Simulation summary

Within DFT-PBEsol, cubic Cd2Sb2O7 [#227] (remark: without LO-TO splitting) is found to have a maximum zone-center phonon frequency (no LO-TO splitting) of 797 1/cm.